Al₃Cu₃Pt₄ (P3m1), neutral Pt vacancy (next to 5 Al, 3 Cu and 3 Pt), 30-atom cell / HLE17 / near-Fermi-level density of states (DOS, window half-width ≈ 0.4 eV) 0.332 states/eV per atom
NiIrZrHf (F4̄3m) / HSE06 / near-Fermi-level density of states (DOS, window half-width ≈ 0.4 eV) 0.623 states/eV per atom
ZrLa₃Sb₅ (P6₃/mcm), neutral Sb vacancy (8-fold site), 36-atom cell / LDA / near-Fermi-level density of states (DOS, window half-width ≈ 0.4 eV) 0.403 states/eV per atom
Sn3GeSi12 (Cm), neutral Sn vacancy (next to 3 Si and 1 Sn), 32-atom cell / LDA / near-Fermi-level density of states (DOS, window half-width ≈ 0.4 eV) 0.158 states/eV per atom